Calculated properties

PBEsol predicts that spinel ZnGa2O4 (Fd-3m) has a formation energy of -1.89 eV/atom. HSE06+D3(BJ) predicts that RhSb3S8 (R-3m) (remark: doubtful: it includes the strain energy of another functional's geometry) has a formation energy of -0.35 eV/atom. r2SCAN gives Ta2HfSiGe (Pmc21, no. 26) a formation energy of -0.58 eV/atom. PBEsol predicts that Sn2BiSbS5 (Cm) has a formation energy of -0.36 eV/atom. MS0 predicts that mercury zinc telluride (Hg2Zn5Te7) (Cm, no. 8) (remark: doubtful: it includes the strain energy of another functional's geometry) has a formation energy of -0.38 eV/atom. PBEsol predicts that hafnium ruthenium germanide (Hf2RuGe2) (P4/mbm, no. 127) has a formation energy of -0.73 eV/atom. PBEsol predicts that intermetallic Ag4Cu5 (P-1, no. 2) has a formation energy of 0.10 eV/atom. RPA@r2SCAN predicts that indium niobium vanadium oxide (In2NbVO8) (I-4, no. 82) has a formation energy of -2.24 eV/atom. HSE06 gives L21 Fe2MnGe (remark: doubtful: it includes the strain energy of another functional's geometry) a formation energy of 0.44 eV/atom. SevenNet-0 (machine-learned potential) predicts that Bi2Se3O10 (C2/c) has a formation energy of -0.99 eV/atom. optB88-vdW gives intermetallic AgCu4Zn5 (P4/mmm, no. 123) (remark: doubtful: it includes the strain energy of another functional's geometry) a formation energy of -0.09 eV/atom. r2SCAN predicts that strontium manganese rhenium silicide (Sr4Mn3ReSi4) (I-42m, no. 121) has a formation energy of -0.38 eV/atom. rev-vdW-DF2 gives intermetallic ZrPd4Al3 (R-3m, no. 166) (remark: doubtful: it includes the strain energy of another functional's geometry) a formation energy of -0.81 eV/atom. LDA gives intermetallic Zr5RhZn4 (P4/mmm, no. 123) (remark: doubtful: it includes the strain energy of another functional's geometry) a formation energy of -0.34 eV/atom. vdW-DF2 gives ordered Na2AlScTe1.5Se2.5 (Cm, no. 8) (remark: doubtful: it includes the strain energy of another functional's geometry) a formation energy of -1.13 eV/atom. HSE06 predicts that LaO3 (Cmcm) (remark: doubtful: it includes the strain energy of another functional's geometry) has a formation energy of -2.05 eV/atom. r2SCAN gives Ti2CoNi (Amm2) a formation energy of -0.34 eV/atom. r2SCAN predicts that potassium gold selenide (KAuSe) (Cmcm, no. 63) has a formation energy of -0.85 eV/atom. r2SCAN-L predicts that Mo3W3Si2 (R32) has a formation energy of -0.13 eV/atom. PBEsol gives intermetallic BaSr2Pd2Cd2 (C2/c, no. 15) (remark: doubtful: it relaxed to a cell whose proportions differ from the given one's by over 8%) a formation energy of -0.41 eV/atom. PBEsol gives intermetallic Zr4ZnGa (P4/mcc, no. 124) a formation energy of -0.34 eV/atom. mBEEF predicts that intermetallic WRh5 (Amm2, no. 38) (remark: doubtful: it includes the strain energy of another functional's geometry) has a formation energy of -0.14 eV/atom. LDA predicts that PtSSe (C2/m, no. 12) (remark: doubtful: it includes the strain energy of another functional's geometry) has a formation energy of -0.46 eV/atom. r2SCAN gives intermetallic In9GaSnPb (Pmm2, no. 25) (remark: doubtful: it includes the strain energy of another functional's geometry) a formation energy of 0.04 eV/atom. HSE06 gives CoCu2Sr2O2S2 (I4/mmm, no. 139) (remark: doubtful: it includes the strain energy of another functional's geometry) a formation energy of -1.52 eV/atom. r2SCAN predicts that Ni10AlIn5 (Immm) has a formation energy of -0.14 eV/atom. rMS-RPBEl gives ordered Sc2Te0.25Se0.75 (Amm2, no. 38) (remark: doubtful: it includes the strain energy of another functional's geometry) a formation energy of -0.85 eV/atom. r2SCAN predicts that strontium oxide (SrO) (P42/mnm, no. 136) (remark: doubtful: two programs disagree under PBEsol) has a formation energy of -2.82 eV/atom. In the lab, SrO (NaCl type, Fm-3m) shows a formation enthalpy of -592 kJ/mol, or -3.068 eV/atom (298 K). r2SCAN+D3(BJ) predicts that Li4H16AsP3C4O12 (P1, no. 1) has a formation energy of -1.27 eV/atom. HSE06 gives LaPtSi2 (Cmcm) a formation energy of -1.16 eV/atom. r2SCAN predicts that Sc3YCNS2 (C2/m, no. 12) has a formation energy of -1.85 eV/atom. PBEsol gives ordered LaCuAs0.75P0.25 (Imm2, no. 44) a formation energy of -0.97 eV/atom.